DFT results

ωB97M-V/SMD//B3LYP-D4 gives the first transition state in the aqueous cleavage of the Si-H bond of Si(OH)3-H by NH2O⁻ (3 further explicit waters, etchant at 1 mol/L, associative path; at this point: Si-O forms) a Wiberg bond order between the central Si and the leaving H of 0.81, an IAO atomic charge at the Si centre of 1.65 e, an IAO charge on the leaving H of -0.25 e and a Wiberg bond index of the forming Si–O bond of 0.19.